DFT results

According to MACE-MPA-0 (machine-learned potential), a Cu3Ni8(1 0 0) slab in No. 12 (t_film = 3.8 Å) has a surface energy γ of 2.27 J m-2.

At the DFT-PBEsol level, the (110) surface of Ru4FeGa5 in P4/mmm (8.4 Å film) shows a surface energy γ of 1.83 J m-2.